Computed values

At the optB88-vdW//rev-vdW-DF2 level, CuI on the Al-terminated (001) surface of θ-phase CuAl<sub>2</sub> (remark: the same calculation in rev-vdW-DF2 missed its lab check on binding energies) shows an adsorption Gibbs free energy ΔG<sub>ads</sub>(T, p) at T = 200 °C and p = 10 Pa, harmonic approximation of -1.97 eV, an adsorption Gibbs free energy ΔG<sub>ads</sub>(T, p) at T = 300 °C and p = 10 Pa, harmonic approximation of -1.73 eV and an adsorption Gibbs free energy ΔG<sub>ads</sub>(T, p) at T = 400 °C and p = 10 Pa, harmonic approximation of -1.49 eV.

At the ωB97M-V//ωB97X-D3(BJ) level, gaseous Sb(CF3)Cl2 (name: dichloro(trifluoromethyl)antimony) shows a Sb-centred 5p character of the orbital holding the additional electron in the structurally relaxed anion of 76 %, a Cl-centred 3p character of the orbital holding the additional electron in the structurally relaxed anion of 20 % and a r<sub>rms</sub> (added-electron orbital, anion at its optimized geometry) of 1.9 Å.

At the ωB97M-V/SMD//B3LYP-D4 level, the first transition state in the aqueous cleavage of the Hf-O bond of HfF3-OSi(OH)3 (a cluster model of a silicate of Hf) by HF (3 further explicit waters, etchant at 1 mol/L, a path on which the metal first binds the new group; at this point: Hf-F forms) shows a Wiberg index of the scissile Hf–O bond to the leaving group of 0.70, an IAO charge on the central Hf atom of 1.85 e, an IAO atomic charge on the departing O atom of -0.99 e and a Hf-F WBO (bond being formed) of 0.10.

According to ωB97M-V//PBE0-D3(BJ), the gas-phase reaction BH2Me → BH + CH4 (remark: not checked against measurements) has a ΔH<sub>rxn</sub> at 298 K of 352.6 kJ/mol, a ΔG<sub>rxn</sub> at 298 K and 1 bar of 320 kJ/mol, a ΔG<sub>rxn</sub> at 500 K and 1 bar of 297 kJ/mol and a ΔG<sub>rxn</sub> at 700 K and 1 bar of 275 kJ/mol.

At the rev-vdW-DF2//r2SCAN+rVV10 level, the etch step *Cu + *F → CuF(g) (the Cu is an adatom, and takes F from the terrace) on Cu(111) with a terrace F coverage of 1.1 nm⁻² (0.88 nm² cell) (remark: not checked against measurements) shows a ΔE<sub>rxn</sub> (to separated products) of 2.31 eV, an E<sub>rxn</sub> to the adsorbed product state of -0.06 eV and a product desorption energy of 2.37 eV.

According to rev-vdW-DF2, the reaction NbCp2* → Nb(cyclo[CCHCHCHCH])(Cp)* + H* on Si-terminated NbSi2(10-12) (remark: this method missed its lab check) has an activation energy (E<sub>a</sub>) relative to the adsorbed reactant state of 0.27 eV.

At the LAK on r2SCAN geometries level, an O atom (bonded to 3 Ga; 2.98 Å from the defect) at interstitial H (charge +1; as a hydroxyl; nearest metals Ga at 2.5 Å, Ga at 2.6 Å, Ga at 2.9 Å, Ga at 3.0 Å and Ga at 3.3 Å) in non-crystalline Ga<sub>2</sub>O<sub>3</sub> (remark: such values missed their lab check; a learned potential made the glass) shows a ¹⁷O NMR quadrupolar coupling parameter C_Q of 4.90 MHz.

According to RPBE//r2SCAN+rVV10, the reaction Y* + 3 F* + 3 Si(CH3)3(OCH3)(g) → Y vacancy + Y(OCH3)3(g) + 3 SiF(CH3)3(g) at a top Y atom (originally bonded to 8 F) on YF3(010) (1.66 nm² cell) (remark: r2SCAN+rVV10 missed its lab check on which materials etch) has an energy of the overall reaction per atom removed of 3.53 eV.

According to LAK, hexagonal yttrium germanide (Y<sub>5</sub>Ge<sub>3</sub>) [P6<sub>3</sub>/mcm] (r2SCAN structure) has an a-axis ρ₀λ figure of merit in the constant-mean-free-path approximation of 50.3 ×10⁻¹⁶ Ω m², a c-axis ρ₀λ figure of merit in the constant-mean-free-path approximation of 33.9 ×10⁻¹⁶ Ω m² and a resistivity-mean free path product ρλ in the constant-λ approximation (from the orientationally averaged conductivity) of 43.3 ×10⁻¹⁶ Ω m².

At the r2SCAN+rVV10 level, bis(cyclopentadienyl)ruthenium adsorbed on a full inhibitor layer of butanal (bound by butanal → C4H7O* + ½ H2; 3.8 per nm²), less one molecule per cell, on bare Ru(0001) (1.57 nm² cell) (remark: not checked against measurements) shows a molecular ΔE<sub>ads</sub> (negative for binding) of -0.89 eV.

According to transition-state theory with Eckart tunneling on ωB97M-V//ωB97X-D3(BJ), the gas-phase reaction Hf(CH3O)3Cp + C6H5OH → Hf(OC6H5)(CH3O)2Cp + CH3OH (second reactant: a molecular model of a phenolic hydroxyl; surface modeled: an oxidised carbon mask, or a resist) (remark: not checked against measurements; overstated, as the saddle lies below the reactants) has a log10 of the per-collision reaction probability at 100 °C in the high-pressure limit of -4.6, a log10 of the per-collision reaction probability at 200 °C in the high-pressure limit of -5.2, a log10 of the per-collision reaction probability at 300 °C in the high-pressure limit of -5.6 and a log10 of the per-collision reaction probability at 400 °C in the high-pressure limit of -5.8.

At the r2SCAN+rVV10//rev-vdW-DF2 level, O atom transfer from adsorbed MoO<sub>2</sub>I to the Si-terminated (112) surface of tetragonal MoSi<sub>2</sub>, leaving MoOI* (remark: the same calculation in rev-vdW-DF2 missed its lab check; the surface itself rearranges; only an estimate, as no saddle converged) shows an activation energy (E<sub>a</sub>) relative to the adsorbed reactant state of 0.67 eV.